compound & symmetry & theory & result \\
\hline
Sn4As7N & R3 & DFT (PBEsol) & density of states within about 0.4 eV of the Fermi energy 0.359 states/eV per atom \\
Pd5PtCu2 & I4/mmm & DFT (PBEsol) & density of states within about 0.4 eV of the Fermi energy 1.290 states/eV per atom; isotropic shear modulus μ (Hill approximation) 60.13 GPa; isotropic Young's modulus in the Voigt–Reuss–Hill (VRH) scheme 164.4 GPa; highest phonon frequency at q = 0 for the cell used in the calculation 239.5 cm-1; formation energy referenced to the P4/mmm phases of Pt3Cu and Pd3Cu -7.741 meV/atom; Voigt-Reuss-Hill Poisson ratio ν_VRH 0.367 \\
HfZrGe2 & Pm & DFT (PBEsol) & density of states within about 0.4 eV of the Fermi energy 0.357 states/eV per atom; highest phonon frequency at q = 0 for the cell used in the calculation 270.7 cm-1; formation energy referenced to the Cmcm phases of ZrGe and HfGe 0.322 meV/atom \\
Ba3Hf3Sb2P4 & P-1 & r2SCAN meta-GGA & density of states within about 0.4 eV of the Fermi energy 0.203 states/eV per atom; highest phonon frequency at q = 0 for the cell used in the calculation 312.8 cm-1; formation energy referenced to the R-3m phases of BaHfP2 and BaHfSb2 36.59 meV/atom \\
Sc3PS2 & C2/m & BLYP & density of states within about 0.4 eV of the Fermi energy 0.484 states/eV per atom \\
Si3As4 & Fd-3m & DFT-LDA & density of states within about 0.4 eV of the Fermi energy 0.442 states/eV per atom \\
Nb3MoS8 & R3m & optB88-vdW & density of states within about 0.4 eV of the Fermi energy 0.671 states/eV per atom \\
Cu2HgSnSe2Te2 & C2 & DFT (PBEsol) & density of states within about 0.4 eV of the Fermi energy 0.154 states/eV per atom; isotropic shear modulus μ (Hill approximation) 19.97 GPa; isotropic Young's modulus in the Voigt–Reuss–Hill (VRH) scheme 53.60 GPa; Voigt-Reuss-Hill Poisson ratio ν_VRH 0.342; v_L (polycrystal) 3.527 km/s; polycrystalline shear wave velocity 1.729 km/s \\